We ran PET-OMat-S (machine-learned potential) on a neutral Nb-on-Al antisite in TiNbRu4Al2 (R-3m) (32-atom cell, from the pure elements) and found that its E_form is 0.56 eV.